Crystal	Space group	Case	Method	Result
Ta2MoZn	P4/mmm	neutral Zn-on-Ta antisite, 32-atom cell	r²SCAN+SOC	D(E) averaged from about 0.4 eV below to about 0.4 eV above E_F 0.545 states/eV per atom
GaAgLa₆	C2/m, monoclinic	-	PBEsol	D(E) averaged from about 0.4 eV below to about 0.4 eV above E_F 1.218 states/eV per atom
B2 MnPd	Pm-3m	Ag substituting for Pd, 1 in 16	HSE06	D(E) averaged from about 0.4 eV below to about 0.4 eV above E_F 0.368 states/eV per atom; net magnetic moment of the simulation cell (spin only) 0.000 Bohr magnetons
ordered Ba₀.₇₅Sr₀.₂₅	Cmcm, orthorhombic	-	optB88-vdW	D(E) averaged from about 0.4 eV below to about 0.4 eV above E_F 1.443 states/eV per atom